Computed values

## Al2AsSb [P-4m2], -2% biaxial strain in the (001) plane
DFT (PBEsol) results
remark: without LO-TO splitting
highest zone-center phonon frequency: 368 cm⁻¹